First-principles data

At the r2SCAN level, substitutional copper in diamond (C) (neutral, 3 unpaired electrons) shows a shortest Cu–C distance around Cu (×4) of 1.79 Å and a Cu–C stretching force constant for the 4 nearest C neighbors of 19.8 eV/Å².